crystal; space group; system; theory; remark; result
RuSi; #221; Pd_{Ru}, chemical-potential range limited by precipitation of the pure elements or by vacancies forming spontaneously, without other compounds as competing phases; r2SCAN meta-GGA; "not checked against measurements; may not be converged with the cell's size"; "solution energy (Ru-rich, Pd from bulk Pd) 0.73 eV; solution energy (Si-rich, Pd from bulk Pd) 0.46 eV"
substitutional C on an O site with added H near the amorphous HfO₂/amorphous InGaZnO₄ interface; -; 3.1 angstroms inside the InGaZnO₄ (amorphous) from interface 1; HSE06 hybrid DFT; "one site in one model; the passivant doesn't stay bonded at the defect; its depth differs with its charge"; net spin moment (charge state +5) 0.00 μB
Re; #194; free-standing (0001) slab, 1.34 nm thick,, at 300 K, for charge transport in the [112̄0] direction in a slab of 6 atomic planes; RPBE on rescaled r2SCAN geometries; not checked against measurements; "ballistic conductance per width 20.1 G₀/nm; ballistic conductance per cross-sectional area 1.15 ×10¹⁵ S/m²; ratio to the bulk's ballistic conductance per area 1.05; ratio to the bulk's conductivity (at the same constant relaxation time) 1.13"
substitutional Co (Si site) at the (101) twin boundary of NiSi in the MnP structure; -; with 0.99 solute atoms per square nanometre; r2SCAN meta-GGA; "not checked against measurements; a lower structure may exist"; segregation energy from the same sort of site in bulk NiSi (negative if bound) (most stable site) -0.07 eV
Ni segregated to the coincidence interface between Rh(111) and TiN(001); -; 1 solute per 1.00 nm², 16:11 surface unit cell match, twist angle 4.3°, TiN strain 2.4% and -0.8%; GGA-PBEsol; "not checked against measurements; an idealized interface, with no sites tried inside the TiN"; segregation energy from a substitutional site in bulk Rh (negative if bound) (most stable site) -0.19 eV
zinc-blende SiGe; #216; Hg_{Si}, an ordered alloy, charge 0, spin 1, about C3v symmetry, nucleus: Ge with 4 Si at 2.40 to 2.41 Å, 3.83 Å from the atom with the most spin, mean of 6 alike; PBEsol on HSE06 geometries; the ground state is unsure; net spin on the atom (in its Voronoi cell) 0.030 electrons
amorphous multicomponent oxide with In, Ga and Zn cations in a mole ratio of 3:1:1; -; "Ga atom (bonded to 5 O; to 6 O without the defect; 2.21 Å from the defect) at an O vacancy holding one H (charge +1; as H on metal; the missing O was bonded to 1 In and 2 Ga; nearest metals Ga at 1.9 Å, Ga at 2.2 Å, In at 2.8 Å, In at 3.4 Å and In at 3.5 Å)"; r2SCAN meta-GGA; "such values missed their lab check; a learned potential made the glass"; "quadrupole coupling C_Q of ⁷¹Ga 20.9 MHz; field-gradient asymmetry η 0.76"
amorphous ternary oxide containing indium and zinc in a mole ratio of 5 to 1; -; "O atom (neighbours Zn at 1.99 Å (which has 4 O), In at 2.09 Å (6 O), In at 2.18 Å (5 O), In at 2.41 Å (6 O); 2.6 Å from the defect) at interstitial H (charge -1; as H on metal; nearest metals In at 1.9 Å, In at 2.0 Å, In at 2.9 Å, In at 3.1 Å and In at 3.3 Å)"; r2SCAN meta-GGA; "not checked against measurements; a learned potential made the glass; usually not the lowest form at this charge; includes a lasting rearrangement of the glass; without the cell's charged background, about 0.2 eV higher per unit of positive charge; with the core hole its sign may differ"; "initial-state O 1s binding-energy shift (relative to its element's mean in the defect-free film) -0.23 eV; initial-state O 1s binding-energy shift (relative to the same atom without the defect) -0.55 eV"
HCHO* → HCO* + H* step on the (0001) facet of Ru precovered with 1.3 hfac per nm²; -; 1.59 nm² cell, hfac: hexafluoroacetylacetonate; r2SCAN+rVV10//rev-vdW-DF2; not checked against measurements; reaction energy (each species adsorbed separately) -0.44 eV
amorphous multicomponent oxide with In, Ga and Zn cations in a mole ratio of 2:1:2; -; "In atom (bonded to 4 O; 3.52 Å from the defect) at interstitial H (charge -1; as a hydroxyl; nearest metals Zn at 2.6 Å, Zn at 2.7 Å, In at 2.7 Å, Ga at 3.0 Å and Zn at 3.2 Å)"; r2SCAN meta-GGA; "such values missed their lab check, which had only other elements; a learned potential made the glass; it may ionize in a larger cell; metals trap two of the electrons, and in HSE06 such forms are almost never as stable as charge +1; includes a lasting rearrangement of the glass"; "quadrupole coupling C_Q of ¹¹⁵In -327 MHz; field-gradient asymmetry η 0.48"
subsurface interstitial Si under the Pt(111) surface; -; 2.1 Si atoms/nm², most stable site up to 2.15 Å deep; r2SCAN+rVV10 on rescaled rev-vdW-DF2 geometries; "the same calculation in rev-vdW-DF2 missed its lab check on pure metals; metastable, as a structure with a displaced host atom lies lower"; "absorption energy (Si taken from solid Si, negative if exothermic) -1.47 eV; energy relative to Si on the surface 0.26 eV"
intermediate of the gas-phase protolysis Pt(CH3)3Cp + HI → Pt(CH3)2CpI + CH4; -; singlet electronic state, Pt still bonded to C and H newly bonded to C, no other reacting bonds present; r2SCAN-D4//ωB97X-D3(BJ); not checked against measurements; enthalpy at 298 K relative to the separated reactants 81.8 kJ/mol
F⁻-induced Si–O bond scission in the SiO₂ model cluster Si(OSiH₃)F₂-OSiH₃ in water; -; explicit solvation by 4 further H2O, 1 mol dm⁻³ etchant, by an associative mechanism; r2SCAN-D4/SMD//B3LYP-D4; this method missed its lab check; "Gibbs energy of the third intermediate relative to the separated reactants (adduct, 25 °C) 19.6 kJ/mol; Gibbs energy of the product complex relative to the separated reactants (25 °C) -6.8 kJ/mol"
CoCl₂* on Al/Co-terminated CoAl(110) precovered with 6.6 H*/nm²; -; simulation cell of 0.91 nm² in the surface plane; optB88-vdW//rev-vdW-DF2; the same calculation in rev-vdW-DF2 missed its lab check on clean surfaces; adsorption energy (negative if bound) -2.69 eV
dimerized Si(100) (2×1) with a monolayer of Cl, one on each dimer atom; -; "C atom (in CH2; bonded to 2 H, and to 2 Si of the surface) of reacted CH2 (inserted into a surface Si-Si bond), adsorbate coverage of 0.85 per nm²"; PBEsol ΔSCF on r2SCAN+rVV10 geometries; other products may be lower; core-level C 1s binding energy (from the vacuum level of the adsorbate-free surface, calibrated to one measured line) 289.12 eV
Nb-substituted Ta(110) (one host atom replaced in the top layer); -; -; BEEF-vdW on rescaled rev-vdW-DF2 geometries; the same calculation in rev-vdW-DF2 missed its lab check on pure metals; "substitution energy (Nb taken from solid Nb, Ta returned to solid Ta) -0.22 eV; segregation energy (from the like site 4.6 Å deep, negative if this site is favored) -0.21 eV"
In/Gd co-doped rocksalt AlN with 4.17% In and 4.17% Gd on the cation sites; -; 0 GPa, Al₄₄In₂Gd₂N₄₈ quasirandom supercell, single configuration; r2SCAN+rVV10; not checked against measurements; lattice constant a 4.124 Å
atomic F on the Ni-terminated δ-Ni2Si(100) surface; -; axes b < a < c, 1.9 F atoms/nm², most stable site; BEEF-vdW on rescaled rev-vdW-DF2 geometries; "the same calculation in rev-vdW-DF2 missed its lab check on pure metals; the clean slab may be magnetic"; adsorption energy (F taken from gaseous HF minus ½ H2, negative if exothermic) -0.85 eV
Hf-O bond-breaking reaction in wet etching of Hf silicate by aqueous H₃PO₄ (cluster model Hf(OSiH₃)₂(OH)-OSiH₃); -; 3 addl. explicit H2O, 1 M etchant, alt. path (not lowest found), ligand association at the metal first; ωB97M-V/SMD//B3LYP-D4; "this method missed its lab check; rough, as a constrained structure stands in for a saddle; the metal has fewer neighbors than in many solids, so may react far more easily than its film; the metal may hold too few waters; ωB97M-V's barriers on metals are below measured ones; forms with a further bridge, which can be much lower, were left out"; Gibbs energy barrier at 25 °C (largest rise from the reactants or any minimum reached first) 57.0 kJ/mol
polar orthorhombic (Pca21) HfO2 with Ba on 3.12% of the cation sites and Ta on 6.25% of the cation sites; -; stress-free, one quasi-random Hf29Ta2BaO64 cell, uniform polarization reversal through the tetragonal structure; r2SCAN+rVV10; -; "volume per cation site (at the transition state) 33.62 Å³; calculated band gap (at the transition state) 4.27 eV"
O-vacancy defect near the interface of an amorphous La₂O₃ film on amorphous HfO₂; -; 3-coordinated site (all Hf) in amorphous HfO₂, 5.4 Å away from interface 1; TASK; "one site in one model; shallow levels aren't counted; a lower structure may be missing"; "stable charge with the Fermi level at the VBM of amorphous La2O3 2 e; stable charge with the Fermi level at the CBM of amorphous La2O3 -2 e"
two-step (AB) thermal ALD of W on single-crystal W(110), A = WBr₅, B = Si₂H₆; -; doses: 10 Pa for 2 s then 100 Pa for 10 s, with 5 s purges; a mean-field microkinetic model on rev-vdW-DF2 (worse than guessing on published processes); "this model missed its lab check; rests on which adsorbates are assumed to crowd each other; the film may be impure; by-products leave only because the model's crowding weakens their binding; near this end, the outcome rests on a by-product's vapour pressure, which is very unsure"; lowest temperature of the ALD window (scanned from 50 to 400 °C) 175 °C
hydroxylated monoclinic HfO₂(1̄11) with terminal and bridging OH densities of 2.3 and 2.3 nm⁻² respectively; -; "band of the bend of OH bonded to two Hf (the higher in wavenumber of 2 such; 2 modes per cell) at the reacting site before the step O-H* + SiH3(NSi2H6) → O-SiH3* + disilazane, lateral cell size 1.3 nm²"; GGA-PBEsol; not checked against measurements; infrared intensity (per cell, field normal to the surface) 0.7 km/mol
clean Ge(001)-2×1, strained by −3.0% in its plane; -; neutral Te atom on Ge's site, 1.20 nm² cell; HSE06-D3(BJ)//r2SCAN+rVV10; "r2SCAN+rVV10 missed its lab check; includes a rearrangement of the surface; may include the trapping of the dopant's carrier"; "segregation energy from the ninth atomic layer to the top atomic layer (negative if favourable) -3.82 eV; segregation energy from the ninth atomic layer to the fourth atomic layer (under a dimer row) (negative if favourable) -1.20 eV"
amorphous phase of InGaZnO₄ (270 K/ps quench); -; "O atom (bonded to 2 In and 1 Ga; 3.42 Å from the defect) at interstitial H (charge +1; as a hydroxyl; nearest metals Zn at 2.6 Å, In at 2.6 Å, In at 2.7 Å, Zn at 2.9 Å and Ga at 3.2 Å)"; LAK on r2SCAN geometries; "such values missed their lab check; a learned potential made the glass; includes a lasting rearrangement of the glass"; quadrupole coupling C_Q of ¹⁷O 5.11 MHz
[Pt(C₂H₃N₃)₂(H₂O)₂]²⁺(aq); -; "square planar, singlet, ligand bound by 2 ring N, protonated at ring N ×2; ligand, in any protonation state: 1,2,4-triazole"; ωB97M-V/SMD//B3LYP-D4 with no outer waters; -; "HOMO energy -10.134 eV; LUMO energy (may be a diffuse state) 0.452 eV; continuum solvation energy -795.0 kJ/mol; dipole moment (about the center of mass) 4.32 D"
amorphous ternary oxide containing indium and zinc in a mole ratio of 2 to 1; -; "O atom (bonded to 3 In; 3.35 Å from the defect) at an O vacancy holding two H (charge 0; as two H on metals; the missing O was bonded to 4 In; nearest metals In at 1.7 Å, In at 2.4 Å, In at 2.4 Å, In at 2.8 Å and Zn at 3.7 Å)"; r2SCAN meta-GGA; "not checked against measurements; a learned potential made the glass; includes a lasting rearrangement of the glass; with the core hole its sign may differ"; "initial-state O 1s binding-energy shift (relative to its element's mean in the defect-free film) 0.14 eV; initial-state O 1s binding-energy shift (relative to the same atom without the defect) 0.41 eV"
reaction Si₂H₆* → 2 SiH₃* on Si-terminated NbSi₂(101̄2) precovered with 3.9 N(CH₃)₂ per nm²; -; simulation cell of 1.53 nm² in the surface plane; r2SCAN+rVV10//rev-vdW-DF2; "not checked against measurements; the layer rearranges into a higher form than its reference, and a lower one may exist; an adsorbed state may be short-lived"; reaction energy (each species adsorbed separately) -0.70 eV
metal-ferroelectric-metal stack of (001)-oriented P4mm KNbO₃ and Rh(001) electrodes at zero bias; -; 16 cation planes thick, ending in NbO2 below and KO above, fcc Rh strained to fit the film, abrupt single-domain model, polarized toward the top interface, at the interface that the polarization points away from; r2SCAN+rVV10; not checked against measurements; "distance from the film's outermost cations to the electrode's first plane 2.13 Å; buckling of the electrode's first plane 0.02 Å; Bader charge of the nearer half of the electrode 0.30 e/nm²; mean Bader charge of the film's outermost O -1.15 e; greatest height of the film's O beyond its outermost cations 0.06 Å"
galena (PbS); Fm-3m; interstitial Al, with the pure elements as reservoirs; r2SCAN+rVV10 with HSE06 band edges; "a lower state may be missing; not checked against measurements"; "formation energy with Fermi level in mid gap -0.11 eV; most stable charge with Fermi level in mid gap 3 e"
MoO₂(acac)2 on Mo(110) with 14.3 Zn/nm² preadsorbed; -; 1.75 nm² cell, acac: acetylacetonate; rev-vdW-DF2; -; "shortest bond from adsorbate O to surface Zn 2.02 Å; longest C-C bond length within the adsorbate 1.50 Å; longest Mo-O bond length within the adsorbate 2.13 Å; longest C-O bond length within the adsorbate 1.30 Å"
amorphous In-Ga-Zn oxide (In:Ga:Zn = 1:1:2); -; "Zn atom (bonded to 4 O; 2.52 Å from the defect) at interstitial H (charge -1; as a hydroxyl; nearest metals Zn at 2.5 Å, Ga at 2.5 Å, Zn at 2.6 Å, Ga at 2.7 Å and Zn at 2.8 Å)"; r2SCAN meta-GGA; "not checked against measurements; a learned potential made the glass; metals trap two of the electrons, and in HSE06 such forms are almost never as stable as charge +1; includes a lasting rearrangement of the glass; without the cell's charged background, about 0.2 eV higher per unit of positive charge; with the core hole its sign may differ"; "initial-state Zn 1s binding-energy shift (relative to its element's mean in the defect-free film) -0.36 eV; initial-state Zn 1s binding-energy shift (relative to the same atom without the defect) 0.08 eV"